Simulation summary

free-standing (10-11) film of 6 cation layers cut from hexagonal (P-3m1) La2O3, indexed using lattice parameters 3.9, 3.9 and 6.1 Å, 2×1 simulation cell, 3 H2O per 55 Å² added to each of the two surfaces / PBEsol on r2SCAN+rVV10 geometries (remark: not checked against measurements) / energy relative to bulk hexagonal (P-3m1) phase and free H2O at 0 K -99.2 meV per cation